* TbAg₃(CN)₆·3H₂O [P6₃/mcm, hexagonal]: r2SCAN+rVV10 average Bader volume per Ag atom 21.8 Å3, average Bader volume per Tb atom 13.3 Å3, average Bader volume per C atom 12.3 Å3, average Bader volume per O atom 16.5 Å3, average Bader volume per N atom 18.1 Å3, average Bader volume per H atom 2.0 Å3
* La₅Gd₃O₁₂ [P1, triclinic]: r²SCAN average volume per atom 17 Å^3/atom
* BaPt2B [Ima2]: r²SCAN average volume per atom 21 Å^3/atom
* BiNiIrO6 [P42nm]: r2SCAN+U shifted to the HSE06 gap static index of refraction (electronic only) 3.10, high-frequency dielectric constant 9.62, 589 nm refractive index 3.94, static electronic birefringence 0.565, Δn at 589 nm 0.054, E_onset (direct absorption, α = 1/μm) 1.55 eV
* Ba5PtSe4 [I4/mmm]: r2SCAN+rVV10 m_e* 0.35 m₀
* MgNi₄Sn₆ [I4̄2m, tetragonal]: r²SCAN interband contribution to ε_2 at 3 eV 17, interband contribution to ε_2 at 5 eV 8.4
* Sr5Rh2Zn5 [C2/m]: r²SCAN ħω_p (intraband, unscreened) 3.02 eV, smallest principal Drude plasma energy ħω_p 2.33 eV, lowest bulk plasmon energy 9.96 eV, plasmonic figure of merit −ε′/ε″ at 633 nm 0.38, total solar absorptance of an opaque surface 40 %, daylight transmission at 10 nm thickness 36 %
* KPtCl6 [C2/c]: r2SCAN+rVV10 total magnetic moment per atom 0.1 Bohr magnetons per atom
* SrTbCuS₃ [Cmcm, orthorhombic]: r²SCAN hole mass along the a-axis 0.66 m₀, c-axis hole effective mass 1.3 m₀, hole eff. mass (b direction) 2.4 m₀
* NiSnSb [Pmn2₁, orthorhombic]: r²SCAN enthalpy of formation -0.1 eV atom⁻¹
* La₇NiRh₄ [Cm, monoclinic]: r²SCAN La–Ni nearest-neighbor distance 2.82 angstrom, La–Rh nearest-neighbor distance 2.83 angstrom
* NbPd3Al2 [P4/mmm]: r²SCAN interband contribution to ε_2 at 0.5 eV 48, interband contribution to ε_2 at 0.75 eV 30, interband contribution to ε_2 at 1 eV 19, interband contribution to ε_2 at 1.25 eV 16, interband contribution to ε_2 at 1.5 eV 13, interband contribution to ε_2 at 2 eV 9.6
* SrCaAgSn [F-43m]: r²SCAN (remark: elastically unstable) density 5.09 g/cm3
* TaAu₃Zn₂ [P4/mmm, tetragonal]: r²SCAN enthalpy of formation -0.2 eV atom⁻¹
* LaAg2BiO2Se2 [P4mm]: r²SCAN density 7.98 g/cm3
* NaFe(SO₄)F·2H₂O [P2₁/m, monoclinic]: r2SCAN+U total magnetic moment per atom 0.0 Bohr magnetons per atom